the CrNbTe5(010) surface (P21/m) (thickness t = 7.6 Å) was studied in r²SCAN, where its ionisation energy equals 5.17 eV. LaMg8 (I4/mmm) was studied in HSEsol, where its theoretical bandgap energy equals 0.00 eV. Within SCAN+rVV10, the alpha-cristobalite silica(001) surface (P41212) (thickness t = 10.6 Å) is found to have a conduction band minimum below the vacuum level of 4.13 eV. When SiO2 (amorphous) is measured, the electron affinity is 0.9 eV (300 K, approximate). Substitutional Li on the Ti site in corundum-type titanium(III) oxide (sublattice concentration 1/16) was studied in HSE06 (remark: doubtful: a missing or small moment may come from starting with too little spin, or none), where its substitution energy E_sub equals 0.69 eV. Within PBEsol, NiCoLa2O6 (R-3) (remark: doubtful) is found to have a V/N of 11.0 Å³ per atom. Ni6Co6FeMn (P-6) was studied in PBEsol, where its theoretical bandgap energy equals 0.00 eV. Within MS0, the (001) surface of Sr3Zn3Ga (P-1) (14.6 Å film) (remark: doubtful: the cell's symmetry or starting geometry may have kept it from a lower structure) is found to have a vacuum work function of 3.37 eV. Within HSE06+D3, a neutral O vacancy (site 4 of 6) in Mg3CdSn2O6 (Pm) (24-atom cell) is found to have a theoretical maximum bandgap in the neighbourhood of the Fermi energy of 1.235 eV, a theoretical energy of the lowest unoccupied state relative to the highest occupied state of 0.571 eV, a total magnetization of the cell of 0.000 Bohr magnetons and a maximum local spin moment of 0.000 Bohr magnetons. Substitutional Si on the Ga site (next to 4 Bi and 4 Ga) in BiGa3 (P4mm) (sublattice concentration 1/24) was studied in LDA, where its near-Fermi-level density of states (DOS, window half-width ≈ 0.4 eV) equals 0.440 states/eV per atom. the SrGeF(11-20) surface (R-3m) (thickness t = 8.1 Å) was studied in r²SCAN, where its theoretical bandgap energy equals 0.45 eV. Within r²SCAN, InCu2TlCl6 (R-3) is found to have a cell parameter a of 6.670 Å and a c lattice constant of 21.58 Å. dinickel boride (I4/mmm) was studied in r²SCAN, where its ρ equals 7.622 g/cm3, its average distance from each atom to its closest neighbor equals 2.086 Å and its average distance from Ni to its 3 nearest neighbors equals 2.086 Å. As measured, Ni2B (I4/mcm) has a density of 7.9 g/cm³ (298 K). The neutral Cs self-interstitial in TiCs2Sb2 (Ibam) (supercell of 30 atoms) was studied in HSE06, where its theoretical maximum bandgap in the neighbourhood of the Fermi energy equals 0.861 eV, its theoretical energy of the lowest unoccupied state relative to the highest occupied state equals 0.861 eV, its total magnetization of the cell equals 1 Bohr magnetons and its maximum local spin moment equals 0.645 Bohr magnetons. the Co6Ti2B(111) surface (Fm-3m) (thickness t = 8.4 Å) was studied in PBEsol, where its magnetic moment per atom equals 0.37 μB per atom. Within PBEsol, a neutral vacancy on the In sublattice (next to 9 In and 3 Sn) in SnIn5 (R32) (supercell of 24 atoms) (remark: doubtful) is found to have a near-Fermi-level density of states (DOS, window half-width ≈ 0.4 eV) of 0.546 states/eV per atom. A sheet of SnHf3Se8 (P2/m) (1-layer) was studied in SCAN+rVV10, where its formation energy per atom equals -1.09 eV atom⁻¹.